r2SCAN+rVV10 predicts that I4/mcm CuAl2 (211) on Cm ScAl3N4 (010) [wurtzite (11-20)] (remark: this method failed a lab check: work of separation) has an ideal work of separation of 2.03 J/m^2.
r2SCAN+rVV10 gives P63/mmc Cr2AlC(10-10) on I-42d ZnGeAs2(101) (remark: this method failed a lab check: work of separation) an ideal work of separation of 1.51 J/m^2.
r2SCAN+rVV10 predicts that Im-3m Nb (110) on I-42d ZnGeAs2 (110) (remark: this method failed a lab check: work of separation) has an ideal work of separation of 2.80 J/m^2.
r2SCAN+rVV10 predicts that P-4m2 HgCdTe2 (100) [zincblende (110)] on I-42d CuInS2 (110) has an ideal work of separation of 0.42 J/m^2, a minimum interfacial distance of 2.60 angstrom and an interface dipole Δ of -0.60 eV.
r2SCAN+rVV10 gives R-3m PtTe (0001) on Fm-3m Co2MnAl (111) an ideal work of separation of 2.56 J/m^2, a minimum interfacial distance of 2.55 angstrom and a work function difference (PtTe minus Co2MnAl) of 0.58 eV.
r2SCAN+rVV10 gives P6_3/mmc Tb (10-11) on R-3m Ca2PI (0001) (remark: this method failed a lab check: work of separation) an ideal work of separation of 0.69 J/m^2.
r2SCAN+rVV10 gives P-3m1 Ac2O3 (0001) on P6_3/mmc InSe (0001) an ideal work of separation of 0.38 J/m^2, a minimum interfacial distance of 3.41 angstrom and an interface dipole Δ of -0.03 eV.
r2SCAN+rVV10 gives P4/mbm Nb3Si2 (100) on P6/mmm ThIr5 (10-10) an ideal work of separation of 4.92 J/m^2, a minimum interfacial distance of 2.26 angstrom and a work function difference (Nb3Si2 minus ThIr5) of -2.19 eV.
r2SCAN+rVV10 predicts that Fm-3m ErSb (100) on P4mm BaTiO3 (100) (remark: this method failed a lab check: work of separation) has an ideal work of separation of 1.10 J/m^2.
r2SCAN+rVV10 gives Fm-3m Li2S(110) on I-42d ZnSnAs2(110) an ideal work of separation of 1.04 J/m^2, a minimum interfacial distance of 2.49 angstrom and an interface dipole Δ of -1.35 eV.
r2SCAN+rVV10 predicts that R-3m Bi(01-12) on Pm-3m LuPd(110) has an ideal work of separation of 1.54 J/m^2, a minimum interfacial distance of 3.03 angstrom and a work function difference (Bi minus LuPd) of 0.50 eV.
r2SCAN+rVV10 predicts that P-3m1 CaMg2Sb2(0001) on P-4m2 AlGaAs2(100) [zincblende (110)] has an ideal work of separation of 0.82 J/m^2, a minimum interfacial distance of 2.54 angstrom and an interface dipole Δ of -1.23 eV.
r2SCAN+rVV10 gives Pca21 HfO2(110) on R-3 ZnTiO3(10-14) an ideal work of separation of 2.01 J/m^2, a minimum interfacial distance of 1.85 angstrom and an interface dipole Δ of -0.88 eV.
r2SCAN+rVV10 gives Fm-3m GeTe (111) on P6_3mc ZnS (10-10) [4H polytype] an ideal work of separation of 0.44 J/m^2, a minimum interfacial distance of 2.42 angstrom and an interface dipole Δ of -0.66 eV.
r2SCAN+rVV10 predicts that P2_12_12_1 Ag2SiO3 (001) on R-3m B (10-11) has an ideal work of separation of 3.46 J/m^2, a minimum interfacial distance of 1.41 angstrom and an interface dipole Δ of -0.85 eV.
r2SCAN+rVV10 gives C2/m NbAs2 (001) on P6_3/mmc MnAs (10-10) an ideal work of separation of 1.93 J/m^2, a minimum interfacial distance of 2.55 angstrom and a work function difference (NbAs2 minus MnAs) of -0.89 eV.
r2SCAN+rVV10 gives P-421m BaSe3(101) on R-3m Sb2Te3(0001) an ideal work of separation of 0.35 J/m^2, a minimum interfacial distance of 3.29 angstrom and an interface dipole Δ of -0.24 eV.
r2SCAN+rVV10 gives P-6m2 WN(10-10) on P21/c Ba3P14(011) (remark: this method failed a lab check: work of separation) an ideal work of separation of 0.45 J/m^2.
r2SCAN+rVV10 predicts that P4/mmm TiAlN2 (001) [rock salt (100)] on P6_3/mmc Zn (0001) has an ideal work of separation of 1.55 J/m^2, a minimum interfacial distance of 2.27 angstrom and a work function difference (TiAlN2 minus Zn) of -2.55 eV.
r2SCAN+rVV10 predicts that Pm-3m Ni3Ge (110) on P-62m Pd2Si (10-10) has an ideal work of separation of 4.11 J/m^2, a minimum interfacial distance of 2.26 angstrom and a work function difference (Ni3Ge minus Pd2Si) of -0.14 eV.
r2SCAN+rVV10 predicts that Pnma Sr3GeO (100) on I4/mcm BaTe2 (112) has an ideal work of separation of 1.17 J/m^2, a minimum interfacial distance of 2.80 angstrom and an interface dipole Δ of -1.26 eV.
r2SCAN+rVV10 gives P6_3/mcm Y5Si3 (0001) on Pnma Ni2Si (101) an ideal work of separation of 3.09 J/m^2, a minimum interfacial distance of 2.42 angstrom and a work function difference (Y5Si3 minus Ni2Si) of -2.60 eV.
r2SCAN+rVV10 gives Fm-3m AgCl (100) on Pnma Sb2S3 (100) an ideal work of separation of 0.42 J/m^2, a minimum interfacial distance of 2.61 angstrom and an interface dipole Δ of 0.68 eV.
r2SCAN+rVV10 predicts that Cmcm HfSi2 (021) on R-3m RbSmS2 (0001) (remark: this method failed a lab check: work of separation) has an ideal work of separation of 0.31 J/m^2.
r2SCAN+rVV10 gives R-3c Ba3W2O9(11-23) on R-3c LaAlO3(11-20) an ideal work of separation of 1.25 J/m^2, a minimum interfacial distance of 1.85 angstrom and an interface dipole Δ of -0.84 eV.
r2SCAN+rVV10 gives I-42d CuInSe2 (110) on R-3m NaTmS2 (10-14) an ideal work of separation of 0.55 J/m^2, a minimum interfacial distance of 2.31 angstrom and an interface dipole Δ of 1.17 eV.
r2SCAN+rVV10 gives Ir (001) in contact with PbO (001) (remark: this method failed a lab check: a work of adhesion's change between two substrates) an ideal work of separation of 1.54 J/m^2, an adhesion energy W_ad (capped at twice the metal's surface energy) of 1.54 J/m^2 and a wetting angle of 125 deg.
r2SCAN+rVV10 predicts that P6/mmm YCo5 (10-10) on R-3 CaMgC2O6 (10-14) (remark: this method failed a lab check: work of separation) has an ideal work of separation of 1.07 J/m^2.
r2SCAN+rVV10 gives P-3m1 NiTe2 (0001) on F-43m BAs (110) (remark: this method failed a lab check: work of separation) an ideal work of separation of 0.59 J/m^2.
r2SCAN+rVV10 predicts that Pm-3m LaCd(110) on Cmce P(010) (remark: this method failed a lab check: work of separation) has an ideal work of separation of 1.30 J/m^2.
r2SCAN+rVV10 predicts that I-42d MgGeAs2 (110) on P-4m2 InGaP2 (112) [zincblende (110)] has a work of separation W_sep of 1.64 J/m^2, a minimum distance across the interface of 2.36 angstrom and an interface dipole Δ of -0.24 eV.
r2SCAN+rVV10 predicts that Ni (111) in contact with Al-terminated Ti2AlC (0001) (remark: this method failed its lab check) has an ideal work of separation of 4.13 J/m^2, an adhesion energy W_ad (capped at twice the metal's surface energy) of 4.13 J/m^2 and a wetting angle of 48 deg.